Calculated properties

formula & symmetry & system & functional & ionization potential (IP) [eV] \\
\hline
Si3As3N & P63/m & (0001) surface, 9.6 Å film & PBE+D3 & 5.20 \\